Crystal, Space group, System, Functional, Remark, Formation energy [eV]
Ga₂Cd₃GeO₈, "Cm, no. 8", "neutral oxygen vacancy (site 7 of 8), 28-atom supercell, referenced to the pure elements", DFT-HSE06, doubtful: it includes the strain energy of another functional's geometry, 4.52
ordered Sn₀.₁Ge₀.₃Si₀.₆, "Imm2, no. 44", "neutral interstitial oxygen atom, 30-atom supercell, referenced to the pure elements", DFT-HSE06, doubtful: it includes the strain energy of another functional's geometry, -2.92
WCoNi₂ intermetallic, "I4̄m2, no. 119", "neutral nickel vacancy (site 1 of 2), 32-atom supercell, referenced to the pure elements", DFT-PBEsol, -, 1.90
MgSnIn4Se8, R3m, "neutral Se vacancy (next to 3 In and 1 Sn), 28-atom cell, from the pure elements", r2SCAN+SOC, doubtful: it includes the strain energy of another functional's geometry, 1.02
Cu₁₄ZnIn intermetallic, "P4/mmm, no. 123", "neutral copper vacancy (site 4 of 5), 32-atom supercell, referenced to the pure elements", SevenNet-0 (machine-learned potential), -, 1.01
titanium ruthenium antimonide (Ti₅Ru₆Sb), "Immm, no. 71", "neutral ruthenium vacancy (next to 6 Ru, 1 Sb and 7 Ti), 24-atom supercell, referenced to the pure elements", r2SCAN+SOC, doubtful: it includes the strain energy of another functional's geometry, 1.91
AgCr4AlS8, F-43m, "neutral Cr vacancy, 28-atom cell, from the pure elements", DFT-r2SCAN, not the ground state, 4.79
KMnCl3, P21/m, "neutral K vacancy, 30-atom cell, from the pure elements", r2SCAN+rVV10, not the ground state; doubtful: it includes the strain energy of another functional's geometry, 4.74
NiRbC₂N₂Cl, "I4/mmm, no. 139", "neutral chlorine on the nitrogen site, 28-atom supercell, referenced to the pure elements", DFT (LDA), doubtful: it includes the strain energy of another functional's geometry, 5.05
Cs2ZrO3, Cmcm, "neutral Cs vacancy, 36-atom cell, from the pure elements", DFT-PBEsol, -, 3.52
HfPd₁₄Al intermetallic, "P4/mmm, no. 123", "neutral palladium vacancy (site 5 of 5), 32-atom supercell, referenced to the pure elements", DFT-r2SCAN, -, 1.45
Mg₂Sc₃Hf intermetallic, "P4/mmm, no. 123", "neutral hafnium vacancy, 24-atom supercell, referenced to the pure elements", PET-MAD-S 1.6 (machine-learned potential), -, 2.29